Computed values

Formula	Case	Method	Remark	Bader charge of Ag at the transition state of migration [e]	Total spin moment at the transition state (TS) of the hop [μB]	d$_{NN}$(Ag) at the migration transition state [angstrom]	Strain energy of the glass at the transition state of migration [eV]
interstitial Ag in p-OSG (SiCOH), CH3/Si = 2/3	net charge +1, mean of the cells	DFT (r2SCAN)	the glass is a bond-switching model	0.77	0.0	2.35	0.50